Computed values

Q: What does ωB97M-V/SMD//B3LYP-D4 with 12 explicit outer waters plus a DLPNO-CCSD(T) correction found without them give for the aqueous equilibrium [MoO2(OH)2(H2O)] + C2H4O3 ⇌ [MoO2(C2H3O3)(OH)(H2O)] + H2O (ligand, in any protonation state: glycolate) (remark: not checked against measurements, and ωB97M-V/SMD's mean absolute error on binding constants is 1.8 log units)?
A: The base-10 logarithm of the equilibrium constant at 25 °C is 8.4.

Task: estimate the RPBE on rescaled r2SCAN geometries result for an unsupported 0.23-nm-thick nanosheet with (110) faces, made of tungsten disilicide in I4/mmm, #139 (1 atomic layer, 300 K, current along [1-1-1]) (remark: not checked against measurements).
Answer: ballistic conductance per unit width G/W 4.95 G₀/nm, ballistic electrical conductance divided by cross-section area 1.67 ×10¹⁵ S/m², ballistic conductance per unit area relative to bulk 10.5, σ/σ_bulk (same constant τ) 12.8 and relative contribution of the majority spin channel to the total ballistic conductance 41 %

Task: estimate the ωB97M-V//ωB97X-D3(BJ) result for the gas-phase dissociation LaH(vinyl)2 → LaH(vinyl) + C2H3 (remark: not checked against measurements).
Answer: BDE at 0 K 3.49 eV

Q: What does HSE06 give for Hf0.25Zr0.75O2:Ce (Pca2₁, Ce on 3.12% of cation sites) (stress-free, one quasi-random Zr24Hf7CeO64 cell, single domain, axis 1 the long one and 3 along the polarization as counted from fluorite) (remark: not checked against measurements)?
A: The piezoelectric charge constant d33 is -1.8 pm/V, the piezoelectric charge constant d31 is -4.2 pm/V, the piezoelectric charge constant d32 is -2.3 pm/V, the piezoelectric charge constant d15 is -3.7 pm/V, the piezoelectric charge constant d24 is 6.8 pm/V and the film piezoelectric modulus d33,f under substrate clamping, along c is -3.61 pm/V.

Q: What does LAK + Boltzmann transport with a constant mean free path give for AsNiPd in P-62m, #189 (r2SCAN structure) (remark: the same calculation in r2SCAN missed its lab check)?
A: The ordinary R_H at 295 K (H ∥ a, low-field limit, negative if electron-like) is 0.941 ×10⁻¹⁰ m³/C, the low-field ordinary R_H (295 K, H ∥ c) is -1.42 ×10⁻¹⁰ m³/C and the low-field ordinary Hall constant at 295 K, averaged over field directions (positive if hole-like) is 0.153 ×10⁻¹⁰ m³/C.

Q: What does GGA-PBEsol give for Hf2CoP in P21/m (r2SCAN structure, axes b < a < c)?
A: The mean Fermi velocity v_F is 3.48 ×10⁵ m/s.

Task: estimate the r2SCAN+rVV10//rev-vdW-DF2 result for N(CH3)2_ads + CH3OH_ads → HN(CH3)2_ads + CH3O_ads over Mo(111) (remark: the same calculation in rev-vdW-DF2 missed its lab check).
Answer: activation barrier from reactants adsorbed at infinite separation 0.40 eV

Task: estimate the ωB97M-V/SMD//B3LYP-D4 result for the aq. reaction yielding H2O + Si(OH)3(OP(O)(OH)2) from H3PO4 + Si(OH)4 (undissociated molecules at 1 mol/L in pure water, no explicit solvent) (remark: checked against only a few measurements).
Answer: change in Gibbs energy on reaction at 25 °C 7.4 kJ/mol and electronic reaction energy ΔE -11.2 kJ/mol

Q: What does HSE06 give for N migration by the interstitial mechanism in InGaZnO4 in P2/m (with its cations ordered, path: the lowest for long-range travel along one line, charge -1) (remark: a rival form or path lies close; not checked against measurements)?
A: The lowest principal component of the activation elastic dipole tensor, transition state minus the orientation average of the ground state (positive if the crystal expands) is -4.7 eV, the intermediate principal component of the activation elastic dipole, saddle point minus orientation-averaged ground state (positive if it expands the crystal) is -3.4 eV and the ΔP_max, largest principal elastic dipole of the transition state after subtracting the orientation-averaged ground-state dipole (positive for dilatation of the crystal) is 4.8 eV.

Task: estimate the RPBE//rev-vdW-DF2 result for the CCCHCC* fragmentation step giving CHCC* + C2* on a θ-CuAl2(001) slab terminated by Al (remark: not checked against measurements; the surface itself rearranges).
Answer: ΔE_r (each adsorbed species calculated separately) 0.15 eV

Task: estimate the ωB97M-V//r2SCAN+rVV10 result for adsorbed Si2H6 on the hydroxylated (-111) surface of monoclinic HfO2, with 2.3 terminal and 2.3 bridging OH groups per nm² (coverage 0.76 per nm², intact) (remark: not checked against measurements).
Answer: binding energy to the surface (negative if bound) -0.70 eV

Task: estimate the optB88-vdW//r2SCAN+rVV10 result for the reaction [C4H7O2]* + Mo(CO)6 → [C4H7O2]Mo(CO)5* + CO at a full inhibitor layer of butanoic acid (bound by nPrCOOH + OH* → C4H7O2* + H2O; 3.4 per nm²) on a-SiO2 (4.1 OH/nm²) (1.45 nm² cell) (remark: not checked against measurements; an unconfirmed saddle; one patch of a glass that a learned potential made; the slab has a lower form).
Answer: transition-state energy referenced to the reactants at infinite separation 0.13 eV and reaction barrier from the adsorbed state 0.87 eV

Task: estimate the rev-vdW-DF2//r2SCAN+rVV10 result for ClF3 adsorbed on 4H-SiC(0001), with one H on each top Si atom (coverage 1.02 per nm², intact) (remark: not checked against measurements; at best metastable, as a reacted form is lower in r2SCAN+rVV10).
Answer: binding energy to the surface (negative if bound) -0.26 eV

Task: estimate the HSE06 on r2SCAN geometries result for an interstitial Na atom in hydrogenated amorphous carbon (a-C:H) containing 36 at.% H (charge 0, mean over cells) (remark: not checked against measurements; the glass is a bond-switching model; charge or spin leaves the guest in some cells).
Answer: diffusion barrier for 10 Å of travel starting at the global-minimum site 1.17 eV

Q: What does B2GP-PLYP-D3(BJ)//ωB97X-D3(BJ) give for gaseous TiCp(OH)2 (name: (cyclopentadienyl)dihydroxotitanium) (remark: not checked against measurements)?
A: The first vertical ionization energy is 6.69 eV and the adiabatic ionization energy (AIE) is 6.58 eV.

Q: What does RPBE on rescaled rev-vdW-DF2 geometries give for the Zn_Pt defect 1.0 Å beneath the Si-terminated (011) surface of PtSi (axes b < a < c, Zn relaxes off the site) (remark: the same calculation in rev-vdW-DF2 missed its lab check on pure metals)?
A: The substitutional formation energy E_form (Zn supplied by solid zinc, Pt removed to solid platinum) is 1.49 eV and the ΔE_seg (this site minus the equivalent site at 4.0 Å depth) is -0.60 eV.

Q: What does rev-vdW-DF2 give for Cl on S's site in free-standing monolayer MoSSe (Janus 2H)?
A: The equilibrium charge state at midgap is 1 e.

Task: estimate the r2SCAN-D4//ωB97X-D3(BJ) result for gas-phase SnF4⁺ production via e⁻ + SnF4(OH2) → SnF4⁺ + H2O + 2e⁻ (remark: not checked against measurements).
Answer: thermodynamic energy threshold E_thr at 0 K 14.38 eV

Q: What does transition-state theory on ωB97M-V//PBE0-D3(BJ) give for the gas-phase reaction RhHBr2 → RhBr + HBr (remark: not checked against measurements; the saddle lies below the separated products; unsure, as CCSD(T) disagrees; the functionals disagree widely; a ground state's spin is unsure; spin-orbit coupling is treated only roughly; spin-contaminated; the program warned about an electronic state; the products need a change of spin)?
A: The common logarithm of the unimolecular rate coefficient in the high-pressure limit (s⁻¹), 200 °C is 4.1, the common logarithm of the unimolecular rate coefficient in the high-pressure limit (s⁻¹), 300 °C is 5.7 and the common logarithm of the unimolecular rate coefficient in the high-pressure limit (s⁻¹), 400 °C is 6.9.

Task: estimate the GGA-PBEsol result for O solute atom in the Σ9 (114)/[1-10] symmetric tilt GB of face-centred cubic Cu (one solute atom per 1.08 nm²) (remark: only its sign in r2SCAN was checked against measurements).
Answer: change in ideal work of separation per segregant atom, Rice-Wang thermodynamic model, segregant at its most favourable site on either fracture surface (negative if embrittling) -1.56 eV

Task: estimate the rev-vdW-DF2 result for RhCl adsorbed on Rh(111) precovered with 7.9 O per nm² (1.01 nm² cell) (remark: the layer rearranges into a higher form than its reference, and a lower one may exist; the search may have missed a lower arrangement of the layer).
Answer: shortest bond from adsorbate Rh to surface Rh 2.42 Å, minimum adsorbate–surface Cl–Rh distance 2.43 Å and d_Rh–Cl of the adsorbed species 2.33 Å

Task: estimate the PBEsol on r2SCAN+rVV10 geometries result for rutile-phase TiO2 with 1 substitutional Zr on the Ti sublattice per 8-formula-unit supercell ((110) film at -2% biaxial strain, space group Imm2, the ideal rutile cell's axes a ≤ b) (remark: this method missed its lab check; for one orientation of the dopants).
Answer: a-axis high-frequency permittivity ε_∞ 6.87, optical dielectric constant along the b axis 6.87 and ε_∞ (E ∥ c) 8.12

Task: estimate the DD-PBE0 on HSE06 geometries result for the complex formed by a Ga vacancy and a N vacancy in wurtzite gallium nitride (charge +3, spin 3/2, about Cs symmetry, nucleus: Ga with 4 N at 1.93 to 1.95 Å, 1.94 Å from the atom with the most spin, mean of 2 alike) (remark: a state with opposed spins is lower; the ground state is unsure).
Answer: ⁶⁹Ga quadrupole coupling constant 12.7 MHz and spin density integrated over the atom's Voronoi cell -0.004 electrons

Task: estimate the transition-state theory on rev-vdW-DF2//r2SCAN+rVV10 result for the reaction Mo(CO)6 → Mo(CO)5* + CO* at a full inhibitor layer of ethanol (bound by EtOH → C2H5O* + ½ H2; 6.7 per nm²), less one molecule per cell, on clean tungsten (110) surface (1.48 nm² cell, gas at 10 Pa) (remark: not checked against measurements; from a constrained structure, not a true saddle; other bonds change too; the inhibitors move aside, over an unknown barrier; the reference layer relaxed to a lower form; the top may be a constrained point on the way into the layer; with estimated vibrations).
Answer: log10 of the net turnover frequency in s⁻¹ at 150 °C, neglecting competing reactions -26.2, log10 of the net turnover frequency in s⁻¹ at 250 °C, neglecting competing reactions -21.6 and log10 of the net turnover frequency in s⁻¹ at 350 °C, neglecting competing reactions -18.5